Computed values

The reaction [C4H12NSi]* + Mo(C6H6)2 → [C4H12NSi]Mo(C6H6)* + C6H6 at a full inhibitor layer of bis(dimethylamino)dimethylsilane (bound by SiMe2(NMe2)2 + H* → SiC4H12N* + C2H7N; 2.1 per nm²) on amorphous SiO2 with 4.1 OH per nm² (1.45 nm² cell) was studied in optB88-vdW//r2SCAN+rVV10 (remark: not checked against measurements; from a constrained structure, not a true saddle; one patch of a glass that a learned potential made; the slab has a lower form), where its surface reaction barrier starting from the adsorbed state equals 1.89 eV.